Simulation summary

formula & symmetry & functional & result \\
\hline
Cr2Li2MnO24P6Ti2 & P-1 & r2SCAN+U & mean Bader charge (Li) 0.92 e; mean Bader charge (Mn) 1.63 e; mean Bader charge (Cr) 2.01 e; mean Bader charge (Ti) 2.51 e; mean Bader charge (P) 3.90 e; mean Bader charge (O) -1.50 e \\
La2Ni4AsP3 & P-4m2 & DFT (r2SCAN) & states at the Fermi level per eV per atom of its element (La 5d) 0.27; states at the Fermi level per eV per atom of its element (La 4f) 0.065; states at the Fermi level per eV per atom of its element (Ni 3d) 0.49; states at the Fermi level per eV per atom of its element (As 4s) 0.024; states at the Fermi level per eV per atom of its element (As 4p) 0.18; states at the Fermi level per eV per atom of its element (P 3p) 0.25 \\
Br8Na2Sr3 & C2/m & r2SCAN+rVV10 shifted to the HSE06 gap & refractive index at long wavelengths 1.69; electronic permittivity 2.86; refractive index at 589 nm 1.72; birefringence at long wavelengths 0.012; birefringence at 589 nm 0.013; Abbe number 35 \\
HfIn2Ti & P4/mmm & DFT (r2SCAN) & sizes of spin moments (with spin-orbit coupling, Ti) 0.86 μB \\
Ni3RhSi2 & Pmc2_1 & DFT (r2SCAN) & shear modulus 78.8 GPa; Young's modulus 212 GPa; Poisson ratio 0.34; density 8.09 g/cm³; hydrostatic bulk modulus 223 GPa; universal anisotropy index 0.65 \\
As4Au3PdSr2 & P-4m2 & DFT (r2SCAN) & resistivity times mean free path along worst axis 37.9 ×10⁻¹⁶ Ω m² \\
TlCm3O6 & Cmc2_1 & DFT (r2SCAN) & electrons per atom (filled shells, Cm 5f) 7.1; band centre from the valence band top (filled shells, Cm 5f) -1.16 eV; electrons per atom (filled shells, O 2p) 4.8; band centre from the valence band top (filled shells, O 2p) -2.87 eV \\
Ac2CdO6Ru & P2_1/c & DFT (r2SCAN) & nearest neighbours (Ru–O) 1.98 Å; nearest neighbours (Cd–O) 2.25 Å; nearest neighbours (Ac–O) 2.49 Å \\
C3H5Cl3MnN2 & C2/c & r2SCAN+rVV10 & elastic constant (C44) 6.3 GPa; elastic constant (C55) 7.5 GPa; elastic constant (C66) 5.9 GPa; elastic constant (C15) -1.7 GPa; elastic constant (C25) 1.6 GPa; elastic constant (C35) 5.5 GPa \\
ScTi2TaC4 & I4/mmm & hybrid DFT (HSE06) & calculated band gap 0.00 eV \\
Ag2Sb3Sr3 & Cmcm & r2SCAN+rVV10 & resistivity times mean free path along worst axis 81.3 ×10⁻¹⁶ Ω m² \\
As2AuNSr6 & P2_1/c & r2SCAN+rVV10 & formation energy -0.97 eV/atom \\
Cr2Li4O16Sn3V3 & P1 & r2SCAN+U & nearest neighbours (Li–O) 1.74 Å; nearest neighbours (V–O) 1.81 Å; nearest neighbours (Cr–O) 2.01 Å; nearest neighbours (Sn–O) 2.02 Å \\
AgBr3KRb & P2_1/m & hybrid DFT (HSE06) & calculated band gap 3.78 eV \\
O2SrZn & Pnma & r2SCAN shifted to the HSE06 gap & refractive index at 589 nm (along a) 1.91; refractive index at 589 nm (along b) 1.95; refractive index at 589 nm (along c) 1.95 \\
Ba4P4Sn & P4_2/nmc & r2SCAN+rVV10 & band centre from the valence band top (filled shells, P 3p) -1.23 eV \\